[r²SCAN+rVV10] 3.12 cat.% Ca-doped tetragonal HfO₂ (P42/nmc) with 1.56% compensating plus 3.12% uncompensated vacancies on the O sites, zero pressure, one Hf₃₁CaO₆₁ SQS (remark: the tetragonal cell is distorted, and is tetragonal only on average): effective coordination of Ca atoms = 6.5, mean bond length around Ca = 2.348 angstrom, effective coordination of Hf atoms = 6.4, mean bond length around Hf = 2.131 angstrom, effective coordination of O atoms = 3.4, mean bond length around O = 2.136 angstrom